AcAlO3 (space group Pm-3m), compare: mixture / RPBE / band gap in RPBE 4.17 eV
BeUO4 (space group Cmcm), compare: mixture / RPBE / band gap in RPBE 1.77 eV